First-principles data

Q: What does GW (G0W0 from PBE) give for Rb2TaNbO6 (P4/mmm)?
A: The computed bandgap is 2.53 eV.

Task: estimate the SevenNet-l3i5 (machine-learned potential) result for a sheet of NiSe (remark: without LO-TO splitting).
Answer: highest-frequency Γ mode without LO–TO splitting 268 1/cm

Q: What does PET-MAD-S 1.6 (machine-learned potential) give for In<sub>4</sub>BAl<sub>3</sub>N<sub>8</sub> (No. 8) (remark: without LO-TO splitting)?
A: The highest-frequency Γ mode without LO–TO splitting is 977 1/cm.

Q: What does PET-OMAD-S (machine-learned potential) give for ordered Ti<sub>0.75</sub>Zr<sub>0.25</sub>Si (No. 47)?
A: The volume is 15.0 Å3/atom.

Task: estimate the r2SCAN result for LaScB2O6 (R-3) (+1.5% uniaxial strain along [11-20]).
Answer: E<sub>strain</sub> 1.275 meV/atom and tension-positive uniaxial stress 2.471 GPa

Q: What does MACE-MPA-0 (machine-learned potential) give for Ga<sub>4</sub>PSb<sub>2</sub>As (No. 6) (remark: without LO-TO splitting)?
A: The highest-frequency Γ mode without LO–TO splitting is 328 1/cm.

Task: estimate the PBE+D3(BJ) result for BiP<sub>2</sub> (bismuth phosphide) (No. 11).
Answer: E<sub>form</sub> 0.14 eV/atom

Task: estimate the LDA result for TaNb5N6 (Cm).
Answer: volume 10.5 Å3/atom

Q: What does GFN1-xTB (tight binding) give for AlB<sub>3</sub>N<sub>3</sub>As (No. 156)?
A: The volume is 8.8 Å3/atom.

Q: What does optB86b-vdW give for WMo<sub>3</sub>S<sub>6</sub>Te<sub>2</sub> (No. 44) (-3% biaxial strain in the (010) plane)?
A: The computed E<sub>g</sub>^dir is 0.821 eV.

Task: estimate the SevenNet-l3i5 (machine-learned potential) result for CdHgZnS<sub>3</sub> (cadmium mercury zinc sulfide) (No. 44).
Answer: volume 24.4 Å3/atom

Task: estimate the PBEsol result for the Ta-Ru-Ir-Co compound TaRuIrCo (No. 47).
Answer: E<sub>form</sub> -0.39 eV/atom